First-principles data

* Cr1 Mo1 P2 in No. 164, superlattice period 1 + 1: HSEsol theoretical energy band gap 0.0 eV
* Fe3 Ni1 Pd4 in No. 139: HSE12 theoretical energy band gap 0.0 eV